First-principles data

Ca4MgCdP2As2 (Cm)
functional: DFT-PBEsol
direction-averaged optical dielectric constant: 9.559
mean long-wavelength refractive index: 3.092

Li2ZnSiS2Te2 (C2)
functional: DFT-PBEsol
direction-averaged optical dielectric constant: 6.558
mean long-wavelength refractive index: 2.561

Zn2GeO4 (R-3)
functional: DFT-r2SCAN
direction-averaged optical dielectric constant: 3.295
mean long-wavelength refractive index: 1.815
linear birefringence (e-ray index minus o-ray index): 0.035
lab value: refractive index = 1.802 (at 589 nm, greatest principal value)

monoclinic Ba2H2Br3Cl (Pm)
functional: DFT-PBEsol
direction-averaged optical dielectric constant: 3.430
mean long-wavelength refractive index: 1.852